Simulation summary

[HSE06 hybrid DFT] monoclinic HfO₂ (P2₁/c), Mg-Cu pair (Mg_Hf–Cuᵢ), charge 0, spin 1/2, about C1 symmetry, nucleus: O with 1 Cu at 1.95 Å and 3 Hf at 2.14 to 2.22 Å, 1.95 Å from the atom with the most spin: isotropic part of the ¹⁷O hyperfine tensor = -40.2 MHz, axial component of the ¹⁷O hyperfine tensor, (A∥ − A_iso)/2 = -14.8 MHz, eQV_zz/h at the ¹⁷O nucleus = -2.98 MHz, electric field gradient asymmetry parameter = 0.85, spin density integrated over the atom's Voronoi cell = 0.080 electrons, local s-channel spin population (PAW-sphere projection) = 0.005 electrons